Formula; Symmetry; Theory; Result
SrCu2Ga; R-3m; phonons alone in r²SCAN, at 300 K; electron mean free path λ at 300 K (r2SCAN) 8.8 nm
AlSi3As; Cc; HSE06; calculated band gap 1.15 eV